First-principles data

reaction 5/3 AlH3(N(CH3)3)(g) + WCl5(g) → W(s) + 5/3 AlCl3(g) + 5/3 N(CH3)3(g) + 5/2 H2(g) | r2SCAN+rVV10//rev-vdW-DF2 (remark: this method missed its lab check, putting depositions too far uphill) | electronic reaction energy ΔEr: -4.39 eV | Gibbs reaction energy at 200 °C, all gases at 1 bar each: -6.36 eV | Gibbs reaction energy at 300 °C, all gases at 1 bar each: -6.74 eV | Gibbs reaction energy at 400 °C, all gases at 1 bar each: -7.13 eV
reaction MoO2Br2(g) + 5/3 BH3(g) → Mo(s) + 2/3 BBr3(g) + BH2OH(g) + H2O(g) | RPBE//rev-vdW-DF2 (remark: this method missed its lab check, putting depositions too far uphill) | electronic reaction energy ΔEr: -1.66 eV | Gibbs reaction energy at 200 °C, all gases at 1 bar each: -1.35 eV | Gibbs reaction energy at 300 °C, all gases at 1 bar each: -1.34 eV | Gibbs reaction energy at 400 °C, all gases at 1 bar each: -1.32 eV